Au contact on In<sub>2</sub>AsP(001) | r2SCAN | interfacial energy γ 0.38 J/m^2
Hf2CuAuGa2 (P3m1) | r2SCAN | energy above the convex hull 21 meV atom⁻¹
Ba3CaSn2O9 (P-3m1) | r2SCAN | D<sub>sw</sub> 816 meV Å² | A<sub>ex</sub> 2.9 pJ/m
ScIr<sub>2</sub>PdB (P4/mmm, No. 123) | r2SCAN | magnitude of the Ir quadrupole coupling constant 362 MHz | highest Ir NQR frequency 207 MHz | Pd-site V<sub>zz</sub> -2.06 ×10²¹ V/m² | magnitude of the Pd quadrupole coupling constant 32.9 MHz | highest Pd NQR frequency 9.87 MHz
AuAs<sub>2</sub> (Pnnm, No. 58), recoil-free γ-ray resonance absorption by gold-197 | r2SCAN | nuclear quadrupole splitting of Au -0.63 mm/s | Au-site V<sub>zz</sub> -5.68 ×10²¹ V/m² | asymmetry parameter of the electric field gradient at Au 0.54
La3Ir2Pd2Sn4 (Immm), 193Ir Mössbauer spectrum | r2SCAN | nuclear quadrupole splitting of Ir -0.89 mm/s | Ir-site V<sub>zz</sub> -5.44 ×10²¹ V/m² | asymmetry parameter of the electric field gradient at Ir 0.60
CdSbP (C2, No. 5) | r2SCAN+rVV10 | √⟨u²⟩ per Cartesian component for Cd at 298 K 0.133 Å | √⟨u²⟩ per Cartesian component for Sb at 298 K 0.102 Å | √⟨u²⟩ per Cartesian component for P at 298 K 0.101 Å
YFeGe2 (Pnma) | r2SCAN with spin–orbit coupling | MAE density 0.25 MJ/m³ | magnetic anisotropy energy (MAE) 0.11 meV per magnetic atom
Bi<sub>2</sub>Ge<sub>3</sub>S<sub>6</sub> (R3m, No. 160), electrons as charge carriers | HSE06 with spin–orbit coupling | (PF/τ)_max (300 K) 0.85 ×10¹⁰ W/(m K² s) | (PF/τ)_max (600 K) 1.3 ×10¹⁰ W/(m K² s) | (PF/τ)_max (900 K) 1.4 ×10¹⁰ W/(m K² s)
RbCuPuS<sub>3</sub> (Cmcm, No. 63) | r2SCAN+rVV10 shifted to the HSE06 gap | direct-transition absorption coefficient α(589 nm) 15 per μm
FeCo<sub>2</sub>Ir<sub>9</sub> (P4/mmm, No. 123) | r2SCAN with spin–orbit coupling | μ<sub>orb</sub> of Fe (spins ∥ c) 0.066 μ_B | μ<sub>orb</sub> of Co (spins ∥ c) 0.054 μ_B | Fe orbital moment for magnetization along the a axis 0.098 μ_B | Co orbital moment for magnetization along the a axis 0.060 μ_B
BaZn(SeO<sub>3</sub>)<sub>2</sub> (P2<sub>1</sub>/c, No. 14) | r2SCAN | electron Fröhlich coupling constant 6.41
ScFe<sub>3</sub>B<sub>2</sub> (P6/mmm, No. 191) | r2SCAN with spin–orbit coupling | μ<sub>orb</sub> of B (spins ∥ c) -0.001 μ_B | Sc orbital moment for magnetization along the a axis -0.014 μ_B | B orbital moment for magnetization along the a axis -0.003 μ_B
In2(CN2)3 (R-3c), interstitial N | r2SCAN with HSE06 band edges (remark: further charges may be stable) | (3+/2+) charge transition level above the VBM 0.42 eV
NdZn(100) [Pm-3m] grown on MgAl<sub>2</sub>O<sub>4</sub>(100) [Fd-3m] | r2SCAN+rVV10 (remark: this method failed a lab check: work of separation) | interface separation energy 1.55 J/m^2
CrNi5Ir2 (Pbam) | r2SCAN | magnitude of the Ir quadrupole coupling constant 101 MHz | highest Ir NQR frequency 56.7 MHz
MgZn2-type W<sub>2</sub>Ni<sub>3</sub>Si | r2SCAN with spin–orbit coupling | μ<sub>orb</sub> of W (spins ∥ c) -0.016 μ_B
IrAgZn<sub>2</sub> (P4/mmm, No. 123), recoil-free γ-ray resonance absorption by iridium-193 | r2SCAN | nuclear quadrupole splitting of Ir -2.12 mm/s | Ir-site V<sub>zz</sub> -13.7 ×10²¹ V/m² | asymmetry parameter of the electric field gradient at Ir 0.00
BaAu<sub>2</sub>Si (I-42d, No. 122), recoil-free γ-ray resonance absorption by gold-197 | r2SCAN | nuclear quadrupole splitting of Au -4.90 mm/s | Au-site V<sub>zz</sub> -43.5 ×10²¹ V/m² | asymmetry parameter of the electric field gradient at Au 0.61
Ti<sub>2</sub>Co<sub>3</sub>Ni (R-3m, No. 166) | r2SCAN | D<sub>sw</sub> 947 meV Å² | A<sub>ex</sub> 14 pJ/m
CaGe<sub>2</sub> (calcium digermanide) (P-3m1, No. 164) | HSE06 with spin–orbit coupling | thermopower S (undoped, c direction, 300 K) -17 uV/K | thermopower S (undoped, c direction, 600 K) -30 uV/K | thermopower S (undoped, c direction, 900 K) -29 uV/K
Al<sub>0.9</sub>Mg<sub>0.1</sub>O<sub>1.45</sub> on InP | r2SCAN (remark: a learned potential made the glass; this method failed its lab check) | density of the dielectric 3.007 g/cc | optical dielectric constant of the insulator 2.719
double perovskite Sr<sub>2</sub>SmSbO<sub>6</sub>, Mg on the Sm site, in the growth that favours it most | r2SCAN with HSE06 band edges | defect formation energy at mid-gap -0.27 eV
La<sub>2</sub>NiIrGe<sub>4</sub> (Amm2, No. 38), recoil-free γ-ray resonance absorption by iridium-193 | r2SCAN | nuclear quadrupole splitting of Ir -0.78 mm/s | Ir-site V<sub>zz</sub> -4.57 ×10²¹ V/m² | asymmetry parameter of the electric field gradient at Ir 0.83
TlAuBr<sub>6</sub> (P-1, No. 2), recoil-free γ-ray resonance absorption by gold-197 | r2SCAN+rVV10 | nuclear quadrupole splitting of Au 0.69 mm/s | Au-site V<sub>zz</sub> 6.50 ×10²¹ V/m² | asymmetry parameter of the electric field gradient at Au 0.06
Sc<sub>3</sub>FeGa<sub>3</sub>Sn<sub>2</sub> (P-62m, No. 189) | r2SCAN (remark: The state that began with all its spins parallel has lost its moments, and lies 38 meV per spin above this order in r2SCAN, which is far less than parallel spins do in the model. So its spins don't follow the model, and none of these values can be relied on) | mean-field ordering temperature 478 K
CrMnCo4 (C2/m) | r2SCAN with spin–orbit coupling | chromium orbital moment m<sub>orb</sub> for the [−0.88 0 1] spin direction -0.001 μ_B | manganese orbital moment m<sub>orb</sub> for the [−0.88 0 1] spin direction 0.016 μ_B | m<sub>orb</sub>(Cr) for M ∥ b -0.008 μ_B | m<sub>orb</sub>(Mn) for M ∥ b 0.013 μ_B
Sc<sub>2</sub>CoNi<sub>2</sub> (Immm, No. 71) | r2SCAN with spin–orbit coupling | MAE density 0.025 MJ/m³ | magnetic anisotropy energy (MAE) 0.012 meV per magnetic atom
B1 cadmium monoxide, S on the O site, in the growth that favours it most | r2SCAN with HSE06 band edges (remark: further charges may be stable) | defect formation energy of the +2 charge state for E<sub>F</sub> at the valence band edge 1.09 eV | defect formation energy of the +1 charge state for E<sub>F</sub> at the valence band edge 1.19 eV | defect formation energy of the 0 charge state for E<sub>F</sub> at the valence band edge 1.11 eV
LuCuS2 (P3m1) | GW (G₀W₀@r2SCAN) | theoretical electronic band gap 2.59 eV
RbNaBiF<sub>6</sub> (P-31c, No. 163) | r2SCAN | n-type DOS effective mass 7.8 m₀ | N<sub>C</sub> (300 K) 5.5e+20 per cm³ | gap to the next-higher conduction band in the same spin channel 0.00 eV | effective mass of holes 22 m₀ | DOS effective mass m*<sub>DOS</sub> (holes) 18 m₀ | effective DOS N<sub>v</sub> (T = 300 K) 1.9e+21 per cm³
Bi2Se3 on HfNBr | HSE06 with a spin-orbit shift | theoretical band gap E<sub>g</sub> of HfNBr 2.972 eV | theoretical band gap E<sub>g</sub> of Bi<sub>2</sub>Se<sub>3</sub> 0.792 eV